Simulation summary

When a zirconium substitutional on lanthanum in SrLaSbTe in R3m (in the growth limit that most favours this defect) is calculated with r2SCAN+rVV10 with HSE06 band edges, the formation energy (E_F = E_g/2) is 0.63 eV.
When the (10-10) Pt₂Ga₃ surface in P-3m1 (terminated by PtGa over PtGa) is calculated with DFT (r2SCAN), the WF is 4.62 eV.